Computed values

Formula & measured & Method & Remark & Result \\
\hline
tetragonal PrOBr(001)/orthorhombic Zn$_{2}$SnO$_{4}$(010) [spinel (110)] interface & - & r²SCAN+rVV10 & - & interface separation energy 0.34 J/m^2; shortest nearest-neighbour distance across the interface 3.06 Å; interface dipole (ID) -0.82 eV \\
Fd-3m LaRu2(111) on P-62m Pd2Si(11-21) & - & r²SCAN+rVV10 & - & interface separation energy 2.77 J/m^2; shortest nearest-neighbour distance across the interface 2.38 Å; contact potential across the interface -2.22 eV \\
Sn(100) in contact with B-type pentoxide-structured Nb$_{2}$O$_{5}$(100) & - & r²SCAN+rVV10 & this method failed a lab check: a work of adhesion's change between two substrates & work of interfacial separation per unit area 0.49 J/m^2; work of adhesion (lesser of the work of separation and twice the metal surface energy) 0.49 J/m^2; equilibrium contact angle 100 degrees \\
cubic CeO$_{2}$(111)/hexagonal WSe$_{2}$(0001) interface & - & r²SCAN+rVV10 & - & interface separation energy 0.36 J/m^2; shortest nearest-neighbour distance across the interface 3.05 Å; interface dipole (ID) 0.05 eV \\
tetragonal Co$_{2}$B(110)/tetragonal Zr$_{2}$Si(101) interface & - & r²SCAN+rVV10 & - & interface separation energy 4.50 J/m^2; shortest nearest-neighbour distance across the interface 2.26 Å; contact potential across the interface 1.57 eV \\
bilayer RhTe$_{2}$ & - & r²SCAN+rVV10 & this method failed a lab check: work of separation & separation work 0.82 J/m^2 \\
cubic Au(111)/tetragonal Sm$_{2}$O$_{2}$Te(103) interface & - & r²SCAN+rVV10 & this method failed a lab check: work of separation & interface separation energy 1.20 J/m^2 \\
Ca(111) in contact with rock salt-structured ZrN(110) & - & r²SCAN+rVV10 & - & work of interfacial separation per unit area 2.43 J/m^2; work of adhesion (lesser of the work of separation and twice the metal surface energy) 1.12 J/m^2; equilibrium contact angle 0 degrees; equilibrium interfacial distance d$_{0}$ 2.04 Å \\
P41212 Ti5Si4(100) on R-3m NaTmS2(0001) & - & r²SCAN+rVV10 & this method failed a lab check: work of separation & interface separation energy 0.78 J/m^2 \\
R-3m PtTe(0001) on P-31m CaSb2O6(10-11) & - & r²SCAN+rVV10 & this method failed a lab check: work of separation & interface separation energy 0.44 J/m^2 \\
Al(111) in contact with SiC(110) (zinc blende type) & Al on SiC: work of adhesion 1.45 J/m² (1373 K, liquid metal) & r²SCAN+rVV10 & this method failed its lab check & work of interfacial separation per unit area 2.57 J/m^2; work of adhesion (lesser of the work of separation and twice the metal surface energy) 2.06 J/m^2; equilibrium contact angle 0 degrees \\
cubic YNi$_{2}$(111)/trigonal BaMg$_{2}$Sb$_{2}$(0001) interface & - & r²SCAN+rVV10 & this method failed a lab check: work of separation & interface separation energy 2.12 J/m^2 \\
tetragonal TiGa$_{3}$(101)/monoclinic Pt$_{6}$Si$_{5}$(001) interface & - & r²SCAN+rVV10 & - & interface separation energy 3.13 J/m^2; shortest nearest-neighbour distance across the interface 2.43 Å; contact potential across the interface -0.65 eV \\
Fm-3m CaSe(100) on P-4m2 Si3Ge(210) [diamond structure (310)] & - & r²SCAN+rVV10 & - & interface separation energy 0.64 J/m^2; shortest nearest-neighbour distance across the interface 2.43 Å; interface dipole (ID) -1.30 eV \\
P4/mbm Nb3Si2(100) on P63/mmc V2GaC(0001) & - & r²SCAN+rVV10 & - & interface separation energy 4.38 J/m^2; shortest nearest-neighbour distance across the interface 2.34 Å; contact potential across the interface -1.43 eV \\
Pb(001) in contact with Si-terminated FeSi-structured CoSi(111) & - & r²SCAN+rVV10 & - & work of interfacial separation per unit area 1.86 J/m^2; work of adhesion (lesser of the work of separation and twice the metal surface energy) 0.93 J/m^2; equilibrium contact angle 0 degrees; equilibrium interfacial distance d$_{0}$ 1.53 Å \\